First-principles data

With r²SCAN, we obtain for Pb5Si3 (space group P-43m) a D_calc of 7.110 g cm⁻³, a mean nearest-neighbor separation of 2.749 Å, a lattice constant a of 6.396 Å and an average nearest-neighbor distance at the 4-coordinate Pb site of 2.799 Å. With PET-OMAD-S (machine-learned potential), we obtain for TiAl3N4 (space group Pm-3m, No. 221) a VRH shear modulus G of 224.0 GPa, an aggregate Young's modulus Y (VRH) of 521.0 GPa, a highest Γ-point phonon frequency of the simulation cell of 694.4 cm^-1, an enthalpy of mixing ΔH_mix from the Fm-3m end members AlN and TiN of 141.4 meV/atom, a Poisson's ratio ν_H in the Hill approximation of 0.163 and a v_L (polycrystal) of 11.17 km/s. Calculations on Nb5Ni (space group Cmmm, No. 65) ((001)-plane biaxial strain: -2%) with GGA-PBEsol yield a lowest zone-centre optic mode frequency (negative when imaginary) of 100.4 cm^-1. With MACE-MPA-0 (machine-learned potential), we obtain for γ-iron disilicide (+1% biaxial strain in (111), no Poisson relaxation) (remark: without LO-TO splitting) a highest-frequency Γ mode without LO–TO splitting of 264 cm^-1. With GGA-PBEsol, we obtain for Bi2Se3 (space group P21/m) (-4.5% biaxial strain in the (100) plane, other dimensions held) a strain energy of 32.37 meV/atom and an average in-plane normal stress (+ tensile, − compressive) of -4.210 GPa. Calculations on FeF4 (space group Cmmm) (+1.5% uniaxial strain along [100]) with r2SCAN+rVV10 (remark: not the ground state; doubtful: two programs disagree under rVV10) yield a volume per atom of 12 Å3/atom. With GGA-PBEsol, we obtain for Be3SnS2Te2 (space group P3m1, No. 156) (P = 6 GPa) a density of states N(E) averaged over approximately E_F ± 0.2 eV of 0.204 states/eV per atom. Calculations on SnWMoS6 (space group Cm, No. 8) with r²SCAN (remark: doubtful: it includes the strain energy of another functional's geometry) yield a heat of formation of -0.6 eV/atom.